Crystal & Space group & Theory & Result \\
\hline
hexagonal YScPd & P-62m, #189 & r2SCAN-L & N(E) within ~0.2 eV of E_F 1.237 states/eV per atom \\
tetragonal YInBi2 & P4/mmm, #123 & OFR2 & N(E) within ~0.2 eV of E_F 0.513 states/eV per atom; ⟨v_F⟩ 6.838 10⁵ m/s \\